crystal	system	method	remark	result
gaseous Al(NH2)	name: amidoaluminium	ωB97X-D3(BJ)	-	Hirshfeld charge on Al 0.21 e; Hirshfeld charge on the NH2 ligand -0.21 e
gaseous AlH3(OH2)⁻	doublet, in loosely held pieces, anion of: aquatrihydridoaluminium	ωB97X-D3(BJ)	the ion is at best metastable	Hirshfeld charge on Al -0.18 e; unpaired spin population on aluminum from Hirshfeld analysis 0.85
gaseous AlH3(NMe3)⁺	doublet, cation of: trihydrido(trimethylamine)aluminium	ωB97X-D3(BJ)	-	Hirshfeld charge on Al 0.54 e; minimum q_Hirshfeld among terminal H ligands of the central Al atom -0.11 e; maximum Hirshfeld charge among terminal H ligands on the Al center 0.00 e; Hirshfeld charge on the trimethylamine ligand 0.56 e; unpaired spin population on aluminum from Hirshfeld analysis 0.32; lowest integrated spin density of one terminal H on the central Al (Hirshfeld partitioning) 0.00
gaseous AlF3(C2H4)	name: (ethylene)trifluoroaluminium	ωB97X-D3(BJ)	-	Hirshfeld charge on Al 0.64 e; Hirshfeld atomic charge of each F -0.30 e; Hirshfeld charge on the C2H4 ligand 0.27 e
gaseous AlCl(OEt)⁻	singlet, anion of: chloro(ethoxo)aluminium	ωB97X-D3(BJ)	-	Hirshfeld charge on Al -0.12 e; Hirshfeld charge on Cl -0.43 e; partial charge of the coordinated ethoxy group in the Hirshfeld scheme -0.45 e
gaseous AlMe2(OSiH3)	name: dimethyl(siloxo)aluminium	ωB97X-D3(BJ)	-	Hirshfeld charge on Al 0.65 e; Hirshfeld group charge of each methyl ligand -0.17 e; Hirshfeld charge on the siloxo ligand -0.31 e
gaseous Al(vinyl)Cl2⁺	doublet, cation of: dichloro(vinyl)aluminium	ωB97X-D3(BJ)	-	Hirshfeld charge on Al 0.66 e; vinyl ligand charge (Hirshfeld) 0.51 e; Hirshfeld atomic charge of each Cl -0.09 e; unpaired spin population on aluminum from Hirshfeld analysis 0.07; Hirshfeld spin population on the ethenyl ligand 0.89; Hirshfeld spin population on each Cl atom 0.00
gaseous AlCl2(NiPr2)⁺	doublet, cation of: dichloro(diisopropylamido)aluminium	ωB97X-D3(BJ)	-	Hirshfeld charge on Al 0.56 e; Hirshfeld atomic charge of each Cl -0.12 e; Hirshfeld charge on the diisopropylamido ligand 0.69 e; unpaired spin population on aluminum from Hirshfeld analysis 0.03; Hirshfeld spin population on each Cl atom 0.01; Hirshfeld spin population on the diisopropylamido ligand 0.94